According to r2SCAN, the Ti-Pt-In compound TiPt₂In [No. 225] has an enthalpy of formation of -0.75 eV atom⁻¹. At the PBEsol level, Ga₃Al₃P₂Sb₄ [No. 156] (remark: without LO-TO splitting) shows an ω_max(Γ) of 413 1/cm. At the PBEsol level, MgBeGe2P4 [I-4] (on the lattice of MgBeSn2P4) (remark: without LO-TO splitting) shows an ω_max(Γ) of 436 1/cm. According to PET-OMat-S (machine-learned potential), Sc2Ni2Sn [Cmmm] has an enthalpy of formation of -0.61 eV atom⁻¹. According to HSE06, the Cd-Y-Au-Ga compound CdYAuGa [No. 216] has a calculated energy band gap of 0.00 eV. According to HSE06, the Ag-Zn compound Ag₃Zn [No. 221] (remark: doubtful: the k-mesh, or the interpolation on it, may be too coarse) has a density of electronic states g(E) within roughly 0.2 eV on either side of the Fermi level of 0.276 states/eV per atom and an average Fermi velocity of 11.83 10⁵ m/s. At the LDA level, barium copper arsenide (BaCuAs) [No. 187] shows a bulk modulus K of 65 GPa. According to PBEsol, the Ru-Pt compound RuPt [No. 123] (+6.75% shear strain between [100] and [001]) has a calculated energy band gap of 0.00 eV. At the PBEsol level, SrAlSi2 [P-3m1] (on the lattice of LaAlSi2) (remark: doubtful: this method may have relaxed the cell to another structure than the given one) shows a density of electronic states g(E) within roughly 0.2 eV on either side of the Fermi level of 0.308 states/eV per atom. According to PBEsol, CsRb2BiF6 [R3] (-0.5% biaxial strain in the (0001) plane) has a static relative permittivity of 6.7. According to MACE-MPA-0 (machine-learned potential), HfNbAg [P4/nmm] has a Hill shear modulus of 46.35 GPa, a VRH Young's modulus of 123.4 GPa, a c11 of 169.1 GPa, a c12 of 95.63 GPa, a c13 of 100.7 GPa and a c33 of 162.7 GPa. According to PET-OMat-S (machine-learned potential), Hf₄GeSi [No. 97] has a bulk modulus K of 133 GPa. According to SG4, Hf3As4 [I-43d] has a cell volume per atom of 18.4 Å3/atom. According to MS-B86bl, the Hf-Au-Ag compound HfAuAg₂ [No. 139] has a cell volume per atom of 17.7 Å3/atom. At the HSE06 level, Ca₃AsF₃ [No. 11] shows an enthalpy of formation of -2.94 eV atom⁻¹. At the PBEsol level, ScCu4Au [F-43m] shows an enthalpy of formation of -0.33 eV atom⁻¹.